formula  symmetry  case  method  remark  result
SiH2Cl2* → SiHCl2* + H* on Ni/Si-terminated NiSi(111) with 1.9 Me-amd per nm²  -  1.54 nm² cell, Me-amd: N,N'-dimethylacetamidinate  harmonic transition-state theory on r2SCAN+rVV10//rev-vdW-DF2  the same calculation in rev-vdW-DF2 missed its lab check on clean surfaces' barriers; an adsorbed state may be short-lived; the barrier may be too high, as the path starts above the reactants' lowest state; the layer rearranges into a higher form than its reference, and a lower one may exist; the search may have missed a lower arrangement of the layer; the saddle is mainly another motion than the bond's breaking  log10 of the forward rate constant in s⁻¹ at 200 °C 7.2; log10 of the forward rate constant in s⁻¹ at 300 °C 8.0; log10 of the forward rate constant in s⁻¹ at 400 °C 8.6
TiB2  P6/mmm  dissolved Mn, rich limits set by the pure elements or spontaneous vacancies, ignoring other compounds  RPBE on r2SCAN geometries  not checked against measurements; may not be converged with the cell's size; this route is in doubt  equilibrium activation energy for diffusion by the interstitial mechanism, relative to its most stable site (Ti-rich limit) 5.67 eV; equilibrium activation energy for diffusion by the interstitial mechanism, relative to its most stable site (B-rich limit) 8.77 eV
pristine Nb(110)  -  ordered monolayer of the amine C12H27N (R-NH2 → RNH2*, R = dodecyl), 3.72 molecules per nm², 2 per cell  optB88-vdW on rev-vdW-DF2 geometries  not checked against measurements  monolayer formation energy per molecule from the uncoated substrate and the vapor (negative values favorable) -2.31 eV
diamond (C)  -  complex of substitutional S and substitutional S, charge +1, spin 1/2, about C2h symmetry, nucleus: S with 3 C at 1.67 to 1.73 Å and 1 S at 1.70 Å, part of the defect and with the most spin, mean of 2 alike  DD-PBE0 on HSE06 geometries  -  ³³S NQCC 11.2 MHz; local spin population from Voronoi analysis 0.208 electrons
β-Si3N4(0001), surface coverage 6.0 NH2 nm⁻² and 6.0 NH nm⁻²  -  reaction N-H* + V(NMe2)4 → N-V(NMe2)3* + HNMe2 (first ligand exchange), 1.50 nm² cell  r2SCAN+rVV10  not checked against measurements  binding energy before reaction (negative if bound) -0.65 eV; E(separated products) − E(separated reactants) -0.11 eV; best-site reaction energy including product desorption, from separated reactants to separated products (best of the sites found) -0.22 eV; reaction energy from separated reactants to adsorbed products, before desorption 0.55 eV
polar orthorhombic (space group No. 29) HfO2 co-substituted with La (3.12% of cation sites) and Y (3.12% of cation sites) plus compensating O-site vacancies (1.56% of O sites)  -  stress-free, one quasi-random Hf30LaYO63 cell, uniform polarization reversal through the tetragonal structure  LDA  the same calculation in r2SCAN+rVV10 missed its lab check; the tetragonal structure is distorted; real films switch at far lower fields  homogeneous-switching coercive field from the path's steepest slope, forward 17.4 MV/cm; intrinsic coercive field from the maximum slope of the switching path, backward 12.8 MV/cm
Si diffusion along the Σ5 (001) twist grain boundary in fcc Ir  -  -  PBEsol  the same calculation in r2SCAN missed its lab check  activation energy Q for diffusion parallel to [310], incl. any defect formation 2.30 eV; activation energy Q for diffusion parallel to [-130], incl. any defect formation 2.30 eV
second intermediate state on the reaction path for Ge–O bond rupture by H3PO4 in water-solvated Ge(OH)-OGeOH (cluster model for GeO)  -  3 further explicit waters, etchant at 1 mol/L, associative path; at this point: adduct  B3LYP-D4/C-PCM  -  interatomic distance r(Ge-O) for the bond to the departing group 2.034 angstrom
gaseous Al(NMe2)  -  name: (dimethylamido)aluminium  G0W0@ωB97X-D3(BJ)//ωB97X-D3(BJ)  not checked against measurements  E_B of occupied level 2 (numbered from the HOMO, degenerate levels grouped) 8.6 eV; E_B of occupied level 3 (numbered from the HOMO, degenerate levels grouped) 12.5 eV; E_B of occupied level 4 (numbered from the HOMO, degenerate levels grouped) 13.2 eV; E_B of occupied level 5 (numbered from the HOMO, degenerate levels grouped) 14.0 eV; E_B of occupied level 6 (numbered from the HOMO, degenerate levels grouped) 15.2 eV; E_B of occupied level 7 (numbered from the HOMO, degenerate levels grouped) 15.5 eV
B-O bond cleavage in the borosilicate glass cluster model BF2-OSi(OH)3 by two HF molecules in aqueous solution  -  3 further explicit waters, etchant at 1 mol/L, its parts already together, associative path  ωB97M-V/C-PCM//B3LYP-D4  this method missed its lab check; the change with temperature is unreliable; rough, as its top isn't a saddle  log10 of the Eyring rate constant per bond (s⁻¹) at 80 °C and 1 M preassociated etchant 1.0
a-InGaZnO (In:Ga:Zn = 3:1:2)  -  H atom (neighbours Ga at 1.71 Å (which has 4 O), In at 1.97 Å (5 O); nearest O at 2.44 and 2.53 Å) at an O vacancy holding one H (charge +1; as H on metal; the missing O was bonded to 3 In and 1 Ga; nearest metals Ga at 1.9 Å, In at 2.2 Å, In at 2.3 Å, In at 2.7 Å and Zn at 3.0 Å)  HSE06 on r2SCAN geometries  such values missed their lab check, which had only other elements; a learned potential made the glass; the sign means little, as η is near 1  ²H quadrupolar coupling constant (C_Q) -0.040 MHz; quadrupolar asymmetry parameter η_Q 0.96
substitutional S at the C site near the interface between SiO2 and the polar faces of 4H-SiC  -  1.2 Å into the 4H-SiC from interface 1, the Si face, (0001), of 4H-SiC against SiO2, at a site bonded to 4 Si  HISS  one site in one model; the same calculation in HSE06 missed its lab check  Hubbard U of the defect level, U_eff, with q = +1 as the middle charge state 0.04 eV